Computed values

ScIrFeB2 (space group I-4m2) was studied in r²SCAN+rVV10, where its DOS within ~0.2 eV of E$_F$ equals 0.398 states/eV per atom, its DOS spin polarization near E$_F$ equals -11.50 % and its largest on-site spin moment equals 2.303 μB.

Within r2SCAN meta-GGA, IrCo8 (space group I4/mmm) (at 16 GPa) is found to have a DOS within ~0.2 eV of E$_F$ of 0.795 states/eV per atom, a DOS spin polarization near E$_F$ of -69.35 % and a largest on-site spin moment of 1.950 μB.

A15 Mo3Al (space group Pm-3n) was studied in MGGAC (remark: doubtful: the average over energy may be far from the value at the Fermi level itself, and can even change the other way), where its DOS within ~0.2 eV of E$_F$ equals 0.453 states/eV per atom.

Mo$_2$Ag$_2$NiAl$_3$ (space group P4mm) was studied in DFT (PBEsol), where its DOS within ~0.2 eV of E$_F$ equals 0.744 states/eV per atom, its DOS spin polarization near E$_F$ equals -15.35 %, its Hill shear modulus equals 62.51 GPa, its VRH-averaged elastic modulus E equals 165.9 GPa, its elastic stiffness constant C$_{11}$ equals 213.2 GPa and its elastic stiffness constant C$_{12}$ equals 168.3 GPa.

VFe$_2$Ni$_5$ (space group I4/mmm) was studied in rev-vdW-DF2 (remark: doubtful), where its DOS within ~0.2 eV of E$_F$ equals 0.928 states/eV per atom, its DOS spin polarization near E$_F$ equals -57.36 % and its largest on-site spin moment equals 2.341 μB.

Within r2SCAN meta-GGA, Cr$_2$CoGe (space group P4/mmm) is found to have a DOS within ~0.2 eV of E$_F$ of 0.878 states/eV per atom and an average Fermi velocity of 2.252 10⁵ m/s.

Pt$_3$TeS$_3$Se$_2$ (space group P3m1) (-1% isotropic strain within the (0001) plane) was studied in DFT-LDA, where its DOS within ~0.2 eV of E$_F$ equals 0.199 states/eV per atom.

Within r2SCAN meta-GGA, Ta$_4$Nb$_5$ (space group I4/mmm) is found to have a DOS within ~0.2 eV of E$_F$ of 1.336 states/eV per atom.

Within DFT (PBEsol), MnFe$_5$Tl$_4$ (space group P4/mmm) (same cell size and shape as MnFe$_5$Al$_4$) is found to have a DOS within ~0.2 eV of E$_F$ of 1.151 states/eV per atom, a DOS spin polarization near E$_F$ of -48.07 % and a largest on-site spin moment of 1.526 μB.

Within PBEsol+SOC, GdPt$_3$Ge (space group P4mm) is found to have a DOS within ~0.2 eV of E$_F$ of 0.474 states/eV per atom, a largest on-site spin moment of 6.730 μB and a largest orbital moment magnitude on any atom of 0.064 μB.

W$_2$Co$_2$NiRh (space group C2) (-0.8% isotropic strain within the (001) plane) was studied in DFT (PBEsol), where its DOS within ~0.2 eV of E$_F$ equals 1.050 states/eV per atom, its total energy per atom referenced to zero strain equals 2.982 meV/atom and its mean in-plane normal stress in the tension-positive convention equals -4.849 GPa.

Within r2SCAN meta-GGA, Sc6Sn2As (space group P-62m) is found to have a DOS within ~0.2 eV of E$_F$ of 1.128 states/eV per atom.

Within HSE06 hybrid DFT, PdZn$_4$ (space group Immm) (remark: doubtful: it relaxed to a cell whose proportions differ from the given one's by over 8%) is found to have a DOS within ~0.2 eV of E$_F$ of 0.253 states/eV per atom.

Within DFT (PBEsol), Ba$_4$Zn$_3$Al (space group Pmm2) ([100]–[001] shear strain: +2.25%) is found to have a DOS within ~0.2 eV of E$_F$ of 0.785 states/eV per atom, a total energy per atom referenced to zero strain of 0.373 meV/atom and a shear component of the stress tensor of 0.160 GPa.

In$_2$Ga$_2$PSb$_3$ (space group P4mm) was studied in rMGGAC, where its DOS within ~0.2 eV of E$_F$ equals 0.476 states/eV per atom.

HfPd$_4$Al$_3$ (space group R$\bar{3}$m) (-3% isotropic strain within the (0001) plane) was studied in DFT (PBEsol), where its DOS within ~0.2 eV of E$_F$ equals 0.539 states/eV per atom, its total energy per atom referenced to zero strain equals 16.89 meV/atom and its mean in-plane normal stress in the tension-positive convention equals -5.012 GPa.

Within DFT (PBEsol), Nb$_2$TaVGe$_2$ (space group Immm) (same cell size and shape as Hf$_2$TaVGe$_2$) is found to have a DOS within ~0.2 eV of E$_F$ of 0.656 states/eV per atom.

Ni2CuSn (space group Fm-3m) was studied in DFT-LDA, where its DOS within ~0.2 eV of E$_F$ equals 0.508 states/eV per atom and its average Fermi velocity equals 6.536 10⁵ m/s.

Within vdW-DF, Zr$_5$Au$_4$Co (space group P4/mmm) (remark: doubtful) is found to have a DOS within ~0.2 eV of E$_F$ of 1.015 states/eV per atom.

Within WC, TaNi$_7$ (space group Fm$\bar{3}$m) is found to have a DOS within ~0.2 eV of E$_F$ of 1.295 states/eV per atom.

Ba$_2$SrScO$_6$ (space group Fm$\bar{3}$m) (8 GPa) was studied in r2SCAN meta-GGA, where its DOS within ~0.2 eV of E$_F$ equals 1.335 states/eV per atom.

LuNiC2 (space group P4/nmm) (on the lattice of ScNiC2) was studied in DFT (PBEsol), where its DOS within ~0.2 eV of E$_F$ equals 0.400 states/eV per atom, its Hill shear modulus equals 130.1 GPa, its VRH-averaged elastic modulus E equals 334.0 GPa, its elastic stiffness constant C$_{11}$ equals 407.1 GPa, its elastic stiffness constant C$_{12}$ equals 217.2 GPa and its elastic stiffness constant C$_{13}$ equals 139.2 GPa.

Within r2SCAN meta-GGA, cadmium selenide (CdSe) (space group Fm$\bar{3}$m) (+0.75% uniaxial strain parallel to [001]) is found to have a DOS within ~0.2 eV of E$_F$ of 0.172 states/eV per atom, an average Fermi velocity of 3.115 10⁵ m/s, a total energy per atom referenced to zero strain of 0.293 meV/atom and a uniaxial stress (tension positive) of 0.683 GPa.

V$_4$ZnAlC$_2$ (space group P$\bar{6}$m2) (+1% uniaxial strain parallel to [1$\bar{1}$00]) was studied in r²SCAN+D3(BJ), where its DOS within ~0.2 eV of E$_F$ equals 0.590 states/eV per atom, its total energy per atom referenced to zero strain equals 1.064 meV/atom and its uniaxial stress (tension positive) equals 3.068 GPa.

Nb$_3$SnC (space group Cmcm) (+2% isotropic strain within the (100) plane) was studied in DFT (PBEsol) (remark: doubtful), where its DOS within ~0.2 eV of E$_F$ equals 0.684 states/eV per atom and its total energy per atom referenced to zero strain equals 7.307 meV/atom.

Within r2SCAN meta-GGA, MnTeS$_2$ (space group R$\bar{3}$m) ((0001)-plane biaxial strain: +2%, cell clamped out of plane) is found to have a DOS within ~0.2 eV of E$_F$ of 0.563 states/eV per atom, an average Fermi velocity of 4.721 10⁵ m/s, a DOS spin polarization near E$_F$ of 47.87 % and a largest on-site spin moment of 4.083 μB.

Within DFT-LDA, ScNi5 (space group P6/mmm) (+4.5% shear strain between [1-100] and [11-20]) is found to have a DOS within ~0.2 eV of E$_F$ of 1.002 states/eV per atom, a DOS spin polarization near E$_F$ of -23.89 % and a largest on-site spin moment of 0.344 μB.

Within HSE06 hybrid DFT, NiRuCu$_3$ (space group Imm2) ([010]–[100] shear strain: +2.25%) is found to have a DOS within ~0.2 eV of E$_F$ of 0.547 states/eV per atom, a total energy per atom referenced to zero strain of 1.946 meV/atom and a shear component of the stress tensor of 2.423 GPa.

NiV$_2$MoO$_6$ (space group R3) was studied in r2SCAN meta-GGA (remark: not the ground state), where its DOS within ~0.2 eV of E$_F$ equals 0.368 states/eV per atom, its DOS spin polarization near E$_F$ equals 37.51 % and its largest on-site spin moment equals 1.583 μB.

WTi$_2$ (space group P$\bar{1}$) was studied in r2SCAN meta-GGA, where its DOS within ~0.2 eV of E$_F$ equals 1.200 states/eV per atom.

Within r2SCAN meta-GGA, Ba2Pt2Pd2Sb3 (space group I-4m2) is found to have a DOS within ~0.2 eV of E$_F$ of 0.377 states/eV per atom, a Hill shear modulus of 30.10 GPa, a VRH-averaged elastic modulus E of 80.39 GPa, an elastic stiffness constant C$_{11}$ of 118.3 GPa, an elastic stiffness constant C$_{12}$ of 51.31 GPa and an elastic stiffness constant C$_{13}$ of 65.86 GPa.

Nd$_2$MnReSn$_2$ (space group P$\bar{4}$m2) (3 GPa) was studied in DFT (PBEsol) (remark: doubtful), where its DOS within ~0.2 eV of E$_F$ equals 2.422 states/eV per atom, its DOS spin polarization near E$_F$ equals 67.67 % and its largest on-site spin moment equals 3.095 μB.